| compound | symmetry | system | method | remark | result |
|---|---|---|---|---|---|
| hafnium oxide HfO2 | Pca21 | C dopant on an O site (C_O), charge +1, spin 1/2, on the O site with 4 Hf at a mean 2.18 Å, about C1 symmetry, nucleus: Hf with 6 O at 2.02 to 2.35 Å and 1 C at 2.51 Å, 2.51 Å from the atom with the most spin | DD-PBE0 on HSE06 geometries | the electron may be partly the host's own | integrated spin magnetization in the atom's Voronoi volume 0.038 electrons |
| rutile TiO2 | P42/mnm | F on O's site, charge 0, spin 1/2, about Cs symmetry, nucleus: Ti with 5 O at 1.98 to 2.04 Å and 1 F at 2.08 Å, with the most spin | HSE06 | - | integrated spin magnetization in the atom's Voronoi volume 0.770 electrons; l = 0 projected spin population in the atom's PAW sphere 0.006 electrons; p-projected spin magnetization within the atom's PAW sphere 0.006 electrons; atomic d spin population ρ_d (PAW sphere) 0.752 electrons |
| 3C-SiC | F-43m | interstitial C, 3C polytype, charge 0, spin 1, about D2d symmetry, nucleus: Si with 4 C at 1.88 to 1.90 Å, 3.05 Å from the atom with the most spin, mean of 4 alike | HSE06 | - | integrated spin magnetization in the atom's Voronoi volume 0.001 electrons; l = 0 projected spin population in the atom's PAW sphere 0.001 electrons |
| zinc-blende SiGe | F-43m | vacancy of Ge next to a vacancy of Si, an ordered alloy, charge -1, spin 1/2, about C1 symmetry, nucleus: Si with 4 Ge at 2.39 to 2.43 Å, 5.88 Å from the atom with the most spin | DD-PBE0 on HSE06 geometries | the ground state is unsure; sensitive to the k-mesh | integrated spin magnetization in the atom's Voronoi volume 0.054 electrons |
| β-Si3N4 | - | N vacancy paired with a Ti dopant on a Si site (V_N–Ti_Si), charge 0, spin 1/2, on the N site with 3 Si at a mean 1.73 Å, about Cs symmetry, nucleus: Si with 3 N at 1.75 Å, 2.77 Å from the atom with the most spin | HSE06 | - | integrated spin magnetization in the atom's Voronoi volume 0.090 electrons; l = 0 projected spin population in the atom's PAW sphere 0.014 electrons; p-projected spin magnetization within the atom's PAW sphere 0.025 electrons; atomic d spin population ρ_d (PAW sphere) 0.005 electrons |
| cubic GaAs | - | C in an interstitial position (C_i), charge +1, spin 1/2, about C2v symmetry, nucleus: Ga with 4 As at 2.43 to 2.46 Å, 3.47 Å from the atom with the most spin, mean of 4 alike | r2SCAN on HSE06 geometries | - | integrated spin magnetization in the atom's Voronoi volume 0.030 electrons |
| HfSiO4 | I41/amd | vacancy of Hf, charge +2, spin 1, about C2 symmetry, nucleus: Hf with 8 O at 2.04 to 2.39 Å, 2.34 Å from the atom with the most spin, mean of 2 alike | PBEsol on HSE06 geometries | the state is in doubt | integrated spin magnetization in the atom's Voronoi volume -0.009 electrons |
| monoclinic ZrO2 | P21/c | H in an interstitial position paired with F in an interstitial position (H_i–F_i), charge -1, spin 1/2, about C1 symmetry, nucleus: Zr with 7 O at 2.11 to 2.30 Å and 1 H at 2.43 Å, with the most spin | r2SCAN on HSE06 geometries | this charge is never the stable one | integrated spin magnetization in the atom's Voronoi volume 0.345 electrons |